DFT results

triclinic Gd8 O32 Rh1 Ta7 (P1) was studied in r²SCAN, where its volume per atom equals 12.8 Å^3/atom.
the (001) orthorhombic Ba2 Li1 Te3 Tl1 surface (Cmce) was studied in r2SCAN+rVV10, where its surface energy γ equals 0.34 J m⁻².
Within HSE06, as a correction to r2SCAN, the (211) pyrochlore lutetium pyrogermanate surface (against: GaAs) (remark: a learned potential puts a cut that couldn't be used 0.41 J/m² lower) is found to have an ionisation potential at the HSE06 level of 7.85 eV and an electron affinity χ calculated with HSE06 of 2.66 eV.
BiPtTe (P21/m) was studied in r2SCAN+D4, where its shear elastic modulus equals 19 GPa and its modulus of elasticity equals 51 GPa.